compound; symmetry; functional; V/N [Å3/atom]
SrGe₇P₁₂; #148; r2SCAN; 21
In4SnSe7; Pc; r2SCAN+rVV10; 31
TiIn₂; #65; r2SCAN; 20
LaNi₂SnAs; #129; r2SCAN; 19